DFT results

With DFT (r2SCAN), we obtain for SrAlON (Pca21) a K0 of 115 GPa.
Calculations on LaPt5Al2 (Immm) with DFT (r2SCAN) yield a K0 of 165 GPa.